{"compound": "deprotonation of [Ge(C₃H₂O₄)₂(H₂O)₂] to [Ge(C₃H₂O₄)₂(OH)(H₂O)]⁻ and H⁺ in aqueous solution", "system": "ligand, in any protonation state: malonate", "method": "r2SCAN-D4/SMD//B3LYP-D4 with no outer waters and a literature proton hydration energy", "remark": "the same calculation in ωB97M-V/SMD missed its lab check; the method's mean absolute error on like measurements is 4.0 log units", "pKa (25 °C)": -5.2}
{"compound": "[Mn(CH₂N₅)(H₂O)₅]⁺(aq) = [Mn(CH₂N₅)(OH)(H₂O)₄](aq) + H⁺(aq)", "system": "ligand, in any protonation state: 5-aminotetrazolate", "method": "ωB97M-V/SMD//B3LYP-D4 with 12 explicit outer waters", "remark": "this method missed its lab check; the method's mean absolute error on like measurements is 1.6 log units", "pKa (25 °C)": 9.5, "ΔrG⦵(25 °C) [kJ/mol]": 54.3}
{"compound": "the aqueous equilibrium [GaF3(H2O)3] ⇌ [GaF3(OH)(H2O)]⁻ + H2O + H⁺", "method": "LC-ωPBE-D3(BJ)/SMD//B3LYP-D4 with no outer waters and a literature proton hydration energy", "remark": "the same calculation in ωB97M-V/SMD missed its lab check; the method's mean absolute error on like measurements is 4.1 log units", "pKa (25 °C)": 3.5}
{"compound": "deprotonation of [Te(HO₂)(OH)₃] to [TeO(HO₂)(OH)₂]⁻ and H⁺ in aqueous solution", "system": "ligand, in any protonation state: peroxide", "method": "ωB97M-V/C-PCM//B3LYP-D4 with no outer waters and a literature proton hydration energy", "remark": "the same calculation in ωB97M-V/SMD missed its lab check", "pKa (25 °C)": 6.3}